crystal	symmetry	case	method	remark	result
one Al atom filling a monovacancy 3.6 Å beneath the Cu(100) surface	-	-	rev-vdW-DF2	this method missed its lab check on pure metals	ΔE$_{sub}$ (Al from Al(s), Cu to Cu(s)) -0.71 eV; solute segregation energy (zero at the corresponding site 5.4 Å deep, negative where this site is more stable) 0.00 eV
the reaction Nb(CH3NCH2)(N(CH3)2)* → Nb(N(CH3)2)* + CH3NCH2* on Si-terminated NbSi2(10-12)	-	-	harmonic transition-state theory on rev-vdW-DF2	this method missed its lab check on barriers; the saddle has no imaginary mode on a rigid slab	log10 of the forward rate coefficient in s⁻¹ at 200 °C 1.4; log10 of the forward rate coefficient in s⁻¹ at 300 °C 3.6; log10 of the forward rate coefficient in s⁻¹ at 400 °C 5.1; log₁₀(k_−1/s⁻¹), reverse step, per site with θ = 1 for each reacting adsorbate, T = 300 °C 4.1
diamond cubic silicon	Fd-3m, No. 227	$\mathrm{Cu_{i}}$–$\mathrm{C_{Si}}$ complex, net spin moment: 1 μB for charge 0, 0 μB for charge -1, metastable defect configuration for charge 0	HSE06 + one-dimensional multiphonon theory	one charge is never the lowest (negative U); the pair isn't bound at some charges; one vibration describes it poorly; such values missed their lab check badly, and real capture can be far faster	σ$_{n}$ (direct multiphonon, 300 K, q = 0) 5.8e-14 cm²; σ$_{n}$ (direct multiphonon, 150 K, q = 0) 9.2e-14 cm²; σ$_{n}$ (direct multiphonon, 450 K, q = 0) 4.1e-14 cm²; nonradiative electron capture coefficient at room temperature, direct multiphonon emission, for a center initially in charge state 0 1.2e-06 cm³/s; activation energy of the electron capture cross-section near 300 K, charge state 0 -0.02 eV
an isolated pair of neutral O and Tc atoms	-	lowest electronic state found, positive if the Tc end is positive	scalar-relativistic r²SCAN	-	dipole moment at a separation of 0.45 Å -1.93 D; dipole moment at a separation of 0.5 Å -2.98 D; dipole moment at a separation of 0.6 Å -4.78 D; dipole moment at a separation of 0.7 Å -3.94 D; dipole moment at a separation of 0.8 Å -3.73 D; dipole moment at a separation of 0.9 Å -3.33 D
a-InGaZnO$_{4}$ at a low density of 5.24 g/cm³	-	Ga atom (neighbours O at 1.83, 1.85 and 1.94 Å; H at 1.59 Å; nearest metal Ga at 3.02 Å; 1.59 Å from the defect) at an O vacancy holding one H (charge +1; as H on metal; the missing O was bonded to 2 Ga and 1 Zn; nearest metals Ga at 1.8 Å, Zn at 2.0 Å, Ga at 2.7 Å, Zn at 3.1 Å and Zn at 3.6 Å)	LAK on r²SCAN geometries	such values missed their lab check; a learned potential made the glass	⁷¹Ga quadrupolar coupling constant C_Q 16.6 MHz; electric-field-gradient (EFG) asymmetry η 0.83
MgF2(110)	-	ligand transfer F* + SiCl2(CH3)2 → Cl* + SiFCl(CH3)2, which hands Cl to a top Mg atom (originally bonded to 5 F), 1.58 nm² cell	HSE06-D3(BJ)//r²SCAN+rVV10	r2SCAN+rVV10 missed its lab check on barriers; the ligand ends on another atom	highest overall barrier between any state and a later state, with the desorption step counted 0.96 eV
wurtzite Al0.67Sc0.33N with Zn on 4.17% of the cation sites and Ti on 4.17% of the cation sites	-	stress-free, one quasi-random Al28Sc16Ti2Zn2N48 cell, uniform polarization reversal through the layered hexagonal structure	HSE06 on r²SCAN+rVV10 geometries	-	calculated band gap (at the transition state) 2.47 eV
the gas-phase dissociation SF4Br → SF3Br + F	-	-	CCSD(T)//ωB97X-D3(BJ)	not checked against measurements; a species has a lower, rearranged form; the neutral has a lower form	dissociation energy at 0 K 1.42 eV
clean Ru(0001) surface	-	reaction HfCp(NMe2)3 → C11H22HfN3* + H* (by C-H scission; HfCp(NMe2)3 = (cyclopentadienyl)tris(dimethylamido)hafnium) at a full inhibitor layer of butylamine (bound by BuNH2 → C4H10N* + ½ H2; 2.5 per nm²), less one molecule per cell,, surface cell area 1.57 nm², p = 10 Pa	transition-state theory on optB88-vdW//r²SCAN+rVV10	not checked against measurements; an unconfirmed saddle; with estimated vibrations	Arrhenius activation energy referenced to the adsorbed state at 250 °C 0.67 eV; base-10 logarithm of the unimolecular rate constant from the adsorbed state in s⁻¹ at 250 °C 6.6; base-10 logarithm of the reverse rate coefficient in s⁻¹ at 250 °C 7.0; log10 of the reaction probability at 250 °C 0.0
[SnCl(OH)$_{5}$]²⁻(aq)	-	octahedral, spin multiplicity 1	ωB97M-V/SMD//B3LYP-D4 with no outer waters	-	highest occupied molecular orbital (HOMO) energy -9.686 eV; LUMO eigenvalue (state may have diffuse character) 0.526 eV; implicit solvation energy -867.7 kJ mol⁻¹; magnitude of the dipole moment with the center of mass as origin 1.74 D
H atom transfer from adsorbed HCHO to the Si-terminated NiSi$_{2}$(111) surface, leaving HCO*	-	-	optB88-vdW//rev-vdW-DF2	not checked against measurements	reaction energy relative to isolated adsorbed species, without coadsorbate interactions 0.56 eV
removal of one chlorine atom from an isolated TeCl(NCO) molecule to leave Te(NCO)	-	-	B2GP-PLYP-D3(BJ)//ωB97X-D3(BJ)	not checked against measurements	dissociation energy at 0 K 2.48 eV
gaseous WF5(NEtMe)⁺	-	doublet, cation of: (ethylmethylamido)pentafluorotungsten	ωB97X-D3(BJ)	the ion is at best metastable	Hirshfeld partial charge on tungsten 1.05 e; lowest Hirshfeld partial charge on any F atom -0.12 e; highest q$_{Hirshfeld}$ among the F atoms -0.09 e; stockholder (Hirshfeld) charge on the ethyl(methyl)amido ligand 0.50 e; W Hirshfeld spin population 0.03; lowest Hirshfeld atomic spin density among the F atoms 0.00
Pca2_1 Hf$_{0.5}$Zr$_{0.5}$O$_{2}$ (101) slab in vacuum (8 cation layers)	-	1 F⁻ added at the positive polar surface and 1 F replacing O at the negative one per 74 Å², 1×2 in-plane supercell, polar c axis, Hf planes alternating with Zr planes	one-shot HSE06 on r²SCAN+rVV10 orbitals and geometries	not checked against measurements; the k-mesh can miss a band edge	ionization energy at the positive polar face 7.21 eV; ionization potential (IP) of the negative polar face 7.75 eV; P+ surface electron affinity 2.55 eV; EA (negative polar face) 3.09 eV; calculated band gap (counting any surface states) 4.66 eV
β-Si$_{3}$N$_{4}$(0001) surface terminated with 6.0 OH nm⁻² and 6.0 NH nm⁻²	-	reaction O-H* + Mo(MeCp)(CO)2(NO) → O-Mo(CO)2(NO)* + MeCpH (Mo(MeCp)(CO)2(NO) = dicarbonyl(methylcyclopentadienyl)(nitrosyl)molybdenum), simulation cell cross-section 1.50 nm²	ωB97M-V//r²SCAN+rVV10	not checked against measurements; the slab has a lower form	reaction energy from the separated reactants to the separated products 1.01 eV
SiC	P63mc	B on C's site at the triple Shockley stacking fault (5,3) on (0001), 4H polytype, Zhdanov numbers counted towards the Si face, charge -1	r²SCAN (VASP)	not checked against measurements; uncertain by about 0.01 eV from the potential step across the fault	energy change on moving the guest from a bulk cubic site on its lower-energy side of the polar fault to the site nearest the fault plane (negative if bound) 0.068 eV